Calculated properties

With HISS, we obtain for the O interstitial near the SiO2/4H-SiC(1-100) interface (d = 5.5 Å into 4H-SiC (interface 2), q = 0: 1 C + 1 Si bonded, q = -2: 4 Si bonded) (remark: one site in one model; shallow levels aren't counted; its depth differs with its charge) a lowest-formation-energy charge state with the Fermi level at the valence band edge of 4H-SiC of 0.00 e and a stable charge state at the CBM of 4H-SiC of -2 e.